| crystal | case | method | remark | IE of occupied level 6, numbered from the top with degenerate levels merged [eV] |
|---|---|---|---|---|
| gaseous GeH2(AsH3) | name: (arsine)dihydridogermanium | G0W0@ωB97X-D3(BJ)//ωB97X-D3(BJ) | not checked against measurements | 21.9 |